| Compound | Case | Theory | Remark | Energy change on segregation from the lowest-energy site in bulk Ru (negative if energetically favourable) [eV] |
|---|---|---|---|---|
| Ni grain-boundary diffusion in the (11$\bar{2}$4)[1$\bar{1}$00] symmetric tilt GB of HCP Ru | - | DFT (r2SCAN) | this method missed its lab check | -0.36 |
| Mn diffusion along the coincidence interface of Ru(0001) with β-Si3N4(0001) | matched at 25:3 surface cells, rotated by 30°, Si3N4 strained by 2.6% and 2.6% | DFT (r2SCAN) | this method missed its lab check; an idealized interface | -0.79 |